Computed values

LAK on r²SCAN geometries run on amorphous InGaZnO4 (cooled at 3 K/ps), O atom (bonded to 1 In, 1 Ga and 2 Zn; 3.58 Å from the defect) at interstitial H (charge -1; as H on metal; nearest metals In at 1.8 Å, Zn at 2.5 Å, Ga at 2.9 Å, In at 3.1 Å and Ga at 3.1 Å) (remark: such values missed their lab check; a learned potential made the glass; usually not the lowest form at this charge; includes a lasting rearrangement of the glass) finished: quadrupole coupling C_Q of ¹⁷O = -2.48 MHz
r²SCAN run on amorphous In-Zn oxide (In:Zn = 1:2), O atom (bonded to 1 In and 3 Zn; 2.99 Å from the defect) at an O vacancy with one H 2.6 Å away (charge -1; as H on metal; the missing O was bonded to 2 In and 1 Zn; the metals nearest to the vacant site are Zn at 1.7 Å, In at 1.7 Å, In at 1.9 Å, In at 3.2 Å and Zn at 3.7 Å) (remark: such values missed their lab check; a learned potential made the glass; metals trap two of the electrons, and in HSE06 such forms are almost never as stable as charge +1) finished: quadrupole coupling C_Q of ¹⁷O = -2.40 MHz, field-gradient asymmetry η = 0.84
r²SCAN run on a-In–Ga–Zn–O with cation ratio In:Ga:Zn = 1:2:1, O atom (bonded to 1 In, 1 Ga and 1 Zn at 1.86 to 2.17 Å), pristine, quenched model 7 (remark: such values missed their lab check; a learned potential made the glass) finished: quadrupole coupling C_Q of ¹⁷O = 5.20 MHz, field-gradient asymmetry η = 0.13
r²SCAN run on amorphous Ga-Zn oxide (Ga:Zn = 1:1), O atom (bonded to 1 Ga and 3 Zn at 1.88 to 2.12 Å), defect-free, quenched sample 7 (remark: such values missed their lab check; a learned potential made the glass) finished: quadrupole coupling C_Q of ¹⁷O = 1.66 MHz, field-gradient asymmetry η = 0.28
HSE06 on r²SCAN geometries run on a-In–Ga–Zn–O with cation ratio In:Ga:Zn = 1:4:1, O atom (bonded to 1 In and 2 Ga at 1.86 to 2.12 Å), pristine, quenched model 8 (remark: such values missed their lab check; a learned potential made the glass) finished: quadrupole coupling C_Q of ¹⁷O = 6.56 MHz
HSE06 on r²SCAN geometries run on a-In–Ga–Zn–O with cation ratio In:Ga:Zn = 5:1:6, O atom (bonded to 4 Zn; 3.33 Å from the defect) at an O vacancy (charge +2; the missing O was bonded to 1 In and 3 Zn; nearest metals Zn at 2.2 Å, In at 2.3 Å, Zn at 2.3 Å, Zn at 2.9 Å and Zn at 3.7 Å) (remark: such values missed their lab check; a learned potential made the glass; includes a lasting rearrangement of the glass; the sign means little, as η is near 1) finished: quadrupole coupling C_Q of ¹⁷O = 1.58 MHz
r²SCAN run on non-crystalline In-Ga oxide of metal composition In:Ga = 1:2, O atom (bonded to 3 In and 1 Ga; to 2 In and 1 Ga without the defect; 2.58 Å from the defect) at interstitial H (charge -1; as H on metal; nearest metals Ga at 1.8 Å, In at 2.0 Å, In at 2.1 Å, Ga at 3.0 Å and Ga at 3.6 Å) (remark: such values missed their lab check; a learned potential made the glass; usually not the lowest form at this charge) finished: quadrupole coupling C_Q of ¹⁷O = -2.07 MHz, field-gradient asymmetry η = 0.11
r²SCAN run on amorphous In2O3, O atom (bonded to 4 In at 2.09 to 2.41 Å), pristine, quenched model 5 (remark: such values missed their lab check; a learned potential made the glass) finished: quadrupole coupling C_Q of ¹⁷O = -3.03 MHz, field-gradient asymmetry η = 0.79
LAK on r²SCAN geometries run on amorphous Ga2O3, O atom (bonded to 3 Ga; 3.55 Å from the defect) at interstitial H (charge -1; as a hydroxyl; nearest metals Ga at 2.4 Å, Ga at 2.4 Å, Ga at 2.6 Å, Ga at 2.6 Å and Ga at 2.6 Å) (remark: such values missed their lab check; a learned potential made the glass; metals trap two of the electrons; includes a lasting rearrangement of the glass) finished: quadrupole coupling C_Q of ¹⁷O = 4.59 MHz
HSE06 on r²SCAN geometries run on a-In–Ga–Zn–O with cation ratio In:Ga:Zn = 2:3:1, O atom (bonded to 2 In and 2 Ga; 3.58 Å from the defect) at an O vacancy (charge +2; the missing O was bonded to 2 In and 2 Ga; nearest metals Ga at 2.1 Å, In at 2.3 Å, Ga at 2.4 Å, In at 2.7 Å and Ga at 3.3 Å) (remark: such values missed their lab check; a learned potential made the glass) finished: quadrupole coupling C_Q of ¹⁷O = 1.93 MHz
LAK on r²SCAN geometries run on a-In–Ga–Zn–O with cation ratio In:Ga:Zn = 3:1:1, O atom (bonded to 1 In, 2 Ga and 1 Zn; 3.72 Å from the defect) at interstitial H (charge +1; as a hydroxyl; nearest metals Zn at 2.3 Å, Zn at 2.5 Å, In at 2.6 Å, In at 2.8 Å and In at 2.8 Å) (remark: such values missed their lab check; a learned potential made the glass; includes a lasting rearrangement of the glass) finished: quadrupole coupling C_Q of ¹⁷O = 2.97 MHz
HSE06 on r²SCAN geometries run on non-crystalline In-Zn oxide of metal composition In:Zn = 1:3, O atom (bonded to 1 In and 3 Zn at 1.96 to 2.37 Å), pristine, quenched model 6 (remark: such values missed their lab check; a learned potential made the glass) finished: quadrupole coupling C_Q of ¹⁷O = -1.89 MHz